{"compound": "HfZrO4", "space_group": "Pc", "system": "Zr monovacancy adjacent to a F-for-O substitution, alloy in an ordered configuration", "method": "hybrid DFT (HSE06)", "remark": "F_O–v_Zr can rearrange into a lower defect", "total spin moment for q = -1 [Bohr magnetons]": 0, "total spin moment for q = -3 [Bohr magnetons]": 0}
{"compound": "Nd(IO3)3", "space_group": "P2_1/c", "system": "Eu-for-Nd substitution", "method": "r²SCAN with HSE06 band edges", "PL band width W(300 K) for hole capture by the -1 state [eV]": 0.43}
{"compound": "LaNiCuAl(0001) slab", "space_group": "R3m", "system": "terminated by Cu over Al and, on the other side, terminated by La over Ni", "method": "DFT (r2SCAN)", "average surface formation energy [J m⁻²]": 1.15, "isotropic part of the mean tensile surface stress [N/m]": 1.0}
{"compound": "U4Tc7Si6(110) slab", "space_group": "Im-3m", "system": "terminated by 2 Tc over 2 Si", "method": "DFT (r2SCAN)", "vacuum work function [eV]": 4.3}
{"compound": "normal spinel Mg2TiO4", "space_group": "Fd-3m", "system": "Pr on Mg's site", "method": "r²SCAN with HSE06 band edges", "remark": "further charges may be stable", "non-4f unpaired-electron count for net charge +1": 0.00, "non-4f unpaired-electron count for net charge 0": 1}
{"compound": "CaCo2GeSi", "space_group": "I4mm", "system": "(001) surface, ending in Ca over Si", "method": "DFT (r2SCAN)", "vacuum work function [eV]": 2.7}
{"compound": "zinc-blende GaAs", "space_group": "F-43m", "system": "P on Ga's site, in the growth that favours it most", "method": "r²SCAN with HSE06 band edges", "defect formation energy E^f for a mid-gap Fermi level [eV]": 1.91}
{"compound": "GaN", "system": "Li-for-Ga substitution adjacent to a C-for-Ga substitution", "method": "hybrid DFT (HSE06)", "trap level E_t − E_v (+/0) [eV]": 0.40, "donor ionization energy (+/0) [eV]": 2.80, "acceptor ionization energy (0/-) [eV]": 1.38, "trap depth E_c − E_t (0/-) [eV]": 1.81}